Calculated properties

Calculations on Pb2HfTiO6 (I4mm) with r2SCAN+U yield a net magnetic moment μ of 0.00 μB per atom.
With r2SCAN+rVV10, we obtain for InZn2Ti2 (P4/m) a bulk modulus K of 104 GPa.
With rev-vdW-DF2, we obtain for Y4C2Cl (R-3m) an atomic volume of 20.7 Å³/atom.
Calculations on CaMgGeO4 (Pnma) with a search for surface states (r2SCAN) yield a calculated in-gap extent of occupied surface states above the bulk VBM of 0.10 eV.